Simulation summary

silicon nitride, PKA on the N sublattice, β-Si3N4 structure, off the threefold axes, bonded to 3 Si, 182-atom cell at 0 K, kicked about 3° off [10-10], 74° from pointing at a bonded neighbour, on a line that passes 0.2 Å from the N atom 4.2 Å ahead by r²SCAN molecular dynamics => greatest kinetic energy of any other atom (after a recoil of 11.9 eV) 0.8 eV, greatest kinetic energy of any other atom (after a recoil of 14.3 eV) 0.9 eV, greatest kinetic energy of any other atom (after a recoil of 17.2 eV) 1.1 eV, greatest kinetic energy of any other atom (after a recoil of 18.8 eV) 1.1 eV, greatest kinetic energy of any other atom (after a recoil of 20.6 eV) 1.0 eV